DFT results

Within DFT-PBEsol, ULi3O4 (I4/mmm) (uniaxial strain ε = +3% along [100]) is found to have a lowest optical phonon at the zone centre (negative if imaginary) of 124.1 cm⁻¹.

Within MACE-MPA-0 (machine-learned potential), AgY2Si (Amm2) is found to have a lowest optical phonon at the zone centre (negative if imaginary) of 97.10 cm⁻¹.

Within DFT-r2SCAN, CsPSSe2 (Immm) (uniaxial strain ε = +1.6% along [100]) is found to have a lowest optical phonon at the zone centre (negative if imaginary) of 28.26 cm⁻¹.

PbGe3Se2Te2 (Cm) was studied in PET-OMat-S (machine-learned potential), where its lowest optical phonon at the zone centre (negative if imaginary) equals 44.19 cm⁻¹.

MgGa2O4 (Cmcm) was studied in r2SCAN+D4, where its lowest optical phonon at the zone centre (negative if imaginary) equals 56.82 cm⁻¹, its mean electronic relative permittivity equals 3.784 and its long-wavelength refractive index (mean over directions) equals 1.945. As measured, MgGa2O4 (spinel, Fd-3m) has a refractive index of 1.88 (single crystal, at 600 nm, ellipsometry).

Within DFT-r2SCAN, HgLiCsF6 (P312) is found to have a lowest optical phonon at the zone centre (negative if imaginary) of -165.6 cm⁻¹.

Within PET-OMat-S+D3(BJ) (machine-learned potential), ScInS3 (P21/m) (+1.5% uniaxial strain along [010]) is found to have a lowest optical phonon at the zone centre (negative if imaginary) of 29.79 cm⁻¹.

Within rVV10, TeSe2 (C2/m) is found to have a lowest optical phonon at the zone centre (negative if imaginary) of -73.95 cm⁻¹.

Within DFT (LDA), L10 PtV (+4.5% (100) biaxial strain) is found to have a lowest optical phonon at the zone centre (negative if imaginary) of 129.9 cm⁻¹.

Ga5P2As2Sb (R3m) was studied in PET-OMat-S+D3(BJ) (machine-learned potential), where its lowest optical phonon at the zone centre (negative if imaginary) equals 36.73 cm⁻¹.

Within DFT-HSE06, ZnO (P3m1) is found to have a lowest optical phonon at the zone centre (negative if imaginary) of 60.37 cm⁻¹.

Pb2Sb2O7 (Imma) was studied in DFT-r2SCAN, where its lowest optical phonon at the zone centre (negative if imaginary) equals -39.70 cm⁻¹.